A surface Ti atom (bonded to 4 O, and to 2 O of the adsorbate; 1.4 Å below the adsorbate-free surface's top heavy atom) beside the adsorbed product of the step OH* + H2O2 → OOH* + H2O on TiO2(001) (anatase, hydroxylated, terminal OH at 4.7 nm⁻²) (coverage 0.78 × 10¹⁴ cm⁻²) was studied in r2SCAN ΔSCF on r2SCAN+rVV10 geometries (remark: the real surface's full reconstruction is left out; its calibration, in a metal, may not carry over; the product may have lower forms; less sure for a transition metal in a compound), where its core-level Ti 2p3/2 binding energy (from the vacuum level of the adsorbate-free surface, calibrated to one measured line) equals 463.16 eV.
A struck Si lattice atom in silicon dioxide (α-quartz phase, primary knock-on atom with 4 bonds to O, 180 atoms, T = 0 K, initial velocity along [-0.06 -0.94 1 0.29] at 48° to one of its bond vectors, aimed 1.2 Å off the O atom 1.1 Å ahead) was studied in r2SCAN molecular dynamics (remark: this method missed its lab check in oxides), where its threshold displacement energy (for any lasting damage) equals 34.2 eV and its threshold displacement energy (for a Frenkel pair, not necessarily of the struck atom) equals 34.2 eV.
A surface Hf atom (bonded to 7 O; 1.3 Å below the adsorbate-free surface's top heavy atom) beside reacted XeF2 (split into Xe (with no bond to the surface) and 2 × F (on Hf)) on hydroxylated monoclinic HfO2(001), with 7.6 bridging OH per nm² (coverage 0.95 per nm²) was studied in r2SCAN ΔSCF on r2SCAN+rVV10 geometries (remark: its lab check passed, but had no case like this; its calibration, in a metal, may not carry over; other products may be lower; less sure for a transition metal in a compound), where its core-level Hf 4f7/2 binding energy (from the vacuum level of the adsorbate-free surface, calibrated to one measured line) equals 21.75 eV.
Within r2SCAN+rVV10, the etch step (*Ge)(*GeH)2Ge• + CF4(g) → (*Ge)(*GeH)2GeF + CF3(g) (the dangling bond taking F from CF4) on Ge(110) with a single hydrogen atom chemisorbed on each first-layer germanium atom (periodic slab with a lateral area of 1.36 nm²) is found to have a Ge-F distance at the transition state (a bond that the reaction forms) of 2.09 Å, a F-C distance at the transition state (a bond that the reaction breaks) of 1.78 Å and a lower bound on the transition state's imaginary frequency of 588 cm-1.
Within r2SCAN molecular dynamics, the recoil ejection of Ni from the surface of bare NiAl(110) surface (Ni given 6.227 eV along the outward surface normal, 4 Ni-Ni and 6 Ni-Al bonds to the rest of the surface, Δz = 0.17 Å below the highest atom, 0.92 nm² cell, 0 K, single run) is found to have a force pulling the Ni back (at 13.19 fs) of 1.75 eV/Å, a force pulling the Ni back (at 24.08 fs) of 1.69 eV/Å, a force pulling the Ni back (at 38.38 fs) of 1.89 eV/Å, a force pulling the Ni back (at 51.74 fs) of 2.25 eV/Å, a force pulling the Ni back (at 71.09 fs) of 2.06 eV/Å and a force pulling the Ni back (at 94.34 fs) of 1.34 eV/Å.
Within B3LYP-D4/C-PCM, the GeF3-NH2 cluster (model of an oxidised germanium nitride surface) at the second transition state of aqueous Ge-N cleavage by H3PO4 (3 further explicit waters, etchant at 1 mol/L, associative path; at this point: Ge-O forms) is found to have a Ge-N distance (bond to the leaving group) of 1.977 Å, a magnitude of the imaginary frequency of 107 cm-1, a Ge-O distance (forming bond) of 3.112 Å and an angle between the forming bond and the bond to the leaving group of 90 degrees.
SiCl2I* → SiCl2* + I* on the Ni/Si-terminated NiSi(010) surface (lattice parameters b < a < c) was studied in r2SCAN+rVV10//rev-vdW-DF2 (remark: not checked against measurements), where its reaction energy (each species adsorbed separately) equals -0.96 eV.
Within ωB97X-D3(BJ), the gas-phase protolysis Al(CH3CH(CH3)O)(CH3)F + HF → Al(CH3CH(CH3)O)F2 + CH4 is found to have a Al-C distance (reacting bond in the first reactant) of 1.93 Å, a Al-C Mayer bond order (reacting bond in the first reactant) of 1.13, a Hirshfeld charge on the Al in the first reactant of 0.67 e, a H-F distance (reacting bond in the second reactant) of 0.93 Å and a H-F Mayer bond order (reacting bond in the second reactant) of 0.97.
Within HISS, a missing Si atom close to the Si4O5N2/Si(001) heterointerface (in Si, 3.3 Å from interface 2, site coordinated by 4 Si, EF at the Si VBM, chemical potential referenced to Si) (remark: one site in one model; includes a wider rearrangement of the stack; the carrier is trapped on other atoms nearby; its rebonding leaves an atom further out short of a bond; not converged with the cell's size; a broken-symmetry spin state; not checked against measurements) is found to have a formation energy (charge 0) of 3.15 eV.
the gas-phase dissociative electron attachment e⁻ + SbMe2Ph → SbMe2⁻ + Ph was studied in CCSD(T)//ωB97X-D3(BJ) (remark: not checked against measurements), where its thermochemical threshold energy at 0 K equals 2.10 eV.
The band of the O-H stretch of hydrogen-bonded OH bonded to two Al (the higher in wavenumber of 2 such; one mode per cell) at the reacting site after the step O-SiMe3* + ZnEt2 → O-ZnEt* + SiMe3Et (earlier: SiMe3(NMe2) binds at O-H and loses NMe2 as HNMe2) on hydroxylated α-Al2O3(0001), with 15.3 bridging OH per nm² (1.4 nm² cell) was studied in rev-vdW-DF2 (remark: the product may have lower forms), where its mean length of the stretching bonds equals 0.975 Å.
Within r2SCAN+rVV10, a surface O atom (bonded to H and 2 Zr; 0.2 Å below the adsorbate-free surface's top heavy atom) beside reacted EtSH (split into C2H5S (on Zr) and H (on O)) on pristine monoclinic ZrO2(001) (coverage 0.93 × 10¹⁴ cm⁻²) (remark: the surface is metastable, as it has a lower form; other products may be lower) is found to have a bond length O-H of 0.97 Å, a shortest bond length O-Zr of 2.16 Å and a longest bond length O-Zr of 2.44 Å.
A pair made of a Ge dopant on a Si site and an Al dopant on a Si site (GeSi–AlSi) in 4H-carborundum (4H polytype, charge 0, spin 1/2, on the hexagonal site of Si and the hexagonal site of Si, about C1 symmetry, nucleus: Si with 4 C at 1.87 to 1.90 Å, 1.87 Å from the atom with the most spin) was studied in DFT-HSE06 (remark: probably depends on the cell's size; rough, as it's sensitive to the k-mesh; the isotropic part lacks core polarization), where its isotropic ²⁹Si hyperfine coupling a equals 20.2 MHz and its axial ²⁹Si hyperfine coupling b (A∥ = a + 2b) equals -2.99 MHz.
The reaction CH3* → CH2* + H* (decomposition of an adsorbed fragment; the group's H moves to a surface Al atom that is two bonds from its site, and its C atom bonds to a surface As atom that is bonded to its site) at two bonded surface atoms (Al-CH3 and As-H) on otherwise clean AlAs(110) (1.36 nm² cell) was studied in r2SCAN+rVV10 (remark: charges from the smooth valence density), where its Bader charge of the reacting As atom at the transition state equals -1.04 e, its Bader charge of the reacting C atom at the transition state equals -0.68 e and its Bader charge of the reacting H atom at the transition state equals -0.58 e.
interstitial boron at the coincidence boundary between B20-type CoSi(001) and the N-terminated TiN(111) surface (one solute atom per 1.15 nm², with TiN strained 1.5% and -2.4% to fit a 6:15 surface-cell match at 0° rotation) was studied in DFT-PBEsol (remark: the same calculation in r2SCAN missed its lab check; an idealized interface, with no sites tried inside the TiN; the interface was relaxed in a higher electronic state), where its Rice-Wang change in the work of separation per solute atom (negative if embrittling) (solute on the CoSi fracture surface) equals 1.35 eV.
Si in P63/mmc (hexagonal-diamond structure, in shear on (0001) along [1-100], other stresses relaxed) was studied in RPBE, where its true shear stress (at 1.4% shear strain) equals 0.69 GPa, its true shear stress (at 3.5% shear strain) equals 1.73 GPa, its true shear stress (at 7% shear strain) equals 3.42 GPa, its true shear stress (at 10.5% shear strain) equals 5.04 GPa, its true shear stress (at 14% shear strain) equals 6.51 GPa and its true shear stress (at 17.5% shear strain) equals 7.67 GPa.
An O atom (of a hydroxyl; neighbours In at 2.13 Å (which has 5 O), In at 2.16 Å (6 O); H at 0.986 Å; 0.99 Å from the defect) at interstitial H (charge -1; as a hydroxyl; nearest metals In at 2.4 Å, In at 2.5 Å, In at 2.7 Å, In at 2.9 Å and Ga at 3.2 Å) in amorphous In-Ga-Zn oxide (In:Ga:Zn = 10:1:1) was studied in LAK on r2SCAN geometries (remark: such values missed their lab check; a learned potential made the glass; it may ionize in a larger cell; metals trap two of the electrons, and in HSE06 such forms are almost never as stable as charge +1; includes a lasting rearrangement of the glass), where its quadrupole coupling C_Q of ¹⁷O equals -4.51 MHz and its field-gradient asymmetry η equals 0.54.
the reaction CH3CH2OH* → CH3CHOH* + H* on Ru(0001) precovered with 5.9 Cl per nm² (1.02 nm² cell) was studied in rev-vdW-DF2, where its C-H distance in the transition state (breaking bond) equals 1.58 Å, its magnitude of the transition state's imaginary frequency (rigid slab) equals 910 cm-1, its net Bader charge on the adsorbate in the transition state equals -0.08 e and its zero-point correction to the forward barrier equals -0.19 eV.
a polar o-phase (Pca21) HfO2 (010) film with 6 layers of metal ions and vacuum on both sides (polar axis c, 2×1 cell, bare, doped with 2 Gd for Hf and 1 O vacancy per 53 Å² cell, dopants in the second cation layer at the face with the higher vacuum level before doping) was studied in r2SCAN+rVV10 (remark: not checked against measurements; the k-mesh can miss a band edge; 4f levels left out), where its ionisation energy (face with the higher vacuum level before doping) equals 7.71 eV, its ionisation energy (face with the lower vacuum level before doping) equals 8.15 eV, its electron affinity (face with the higher vacuum level before doping) equals 3.37 eV, its electron affinity (face with the lower vacuum level before doping) equals 3.81 eV and its theoretical band gap (counting any surface states) equals 4.34 eV.
An In atom (neighbours O at 2.09, 2.17, 2.17, 2.20 and 2.22 Å; nearest metal Zn at 2.93 Å) in amorphous In-Zn oxide (In:Zn = 1:2) (defect-free, quenched sample 7) was studied in DFT-r2SCAN (remark: not checked against measurements; a learned potential made the glass), where its initial-state In 1s binding-energy shift (relative to its element's mean in the defect-free film) equals 0.41 eV.
A Zr atom (bonded to 5 O at 2.06 to 2.33 Å and 2 N at 2.09 to 2.73 Å; bonded to the added N; 2.7 Å into the amorphous ZrO2 from the electrode's outer plane) at N on O's site (2.0 Å into the amorphous ZrO2 from the electrode's outer plane) in a stack of TiN(001)/a-ZrO2/TiN(001) (+5.2 O/nm²) was studied in PBEsol ΔSCF on r2SCAN geometries (remark: atoms' shifts narrowly missed their lab check; one small model of the interface; the oxide's binding energies are probably too high), where its difference of the Zr 3d binding energy from that of gaseous ZrF4 (the solid's counted from the Fermi level, and the gas's from the vacuum level) equals -9.36 eV.
An In atom (bonded to 5 O; 2.82 Å from the defect) at interstitial H (charge -1; as a hydroxyl; nearest metals Zn at 2.4 Å, Zn at 2.5 Å, In at 2.7 Å, In at 2.8 Å and In at 3.0 Å) in indium zinc oxide (amorphous, 2 In per 1 Zn) was studied in HSE06 on r2SCAN geometries (remark: such values missed their lab check, which had only other elements; a learned potential made the glass; metals trap two of the electrons, and in HSE06 such forms are almost never as stable as charge +1; includes a lasting rearrangement of the glass; the sign means little, as η is near 1), where its quadrupole coupling C_Q of ¹¹⁵In equals 185 MHz.
GaN(0001), with NH2 on three in four of the top Ga atoms and NH3 on the rest, after adsorbing 7.6 HCl per nm² (1.05 nm² cell) was studied in r2SCAN+rVV10 (remark: a rebuilt layer, which a real surface needn't reach; the polar slab has an unscreened field), where its number of broken back bonds in the cell equals 9.
An O atom (bonded to 2 Ga and 1 Zn; 3.75 Å from the defect) at interstitial H (charge +1; as a hydroxyl; nearest metals Ga at 2.5 Å, Zn at 2.5 Å, Zn at 2.8 Å, Ga at 3.0 Å and Zn at 3.3 Å) in gallium zinc oxide (amorphous, 1 Ga per 2 Zn) was studied in DFT-r2SCAN (remark: not checked against measurements; a learned potential made the glass; includes a lasting rearrangement of the glass; without the cell's charged background, about 0.2 eV higher per unit of positive charge; with the core hole its sign may differ), where its initial-state O 1s binding-energy shift (relative to its element's mean in the defect-free film) equals 0.19 eV and its initial-state O 1s binding-energy shift (relative to the same atom without the defect) equals 0.18 eV.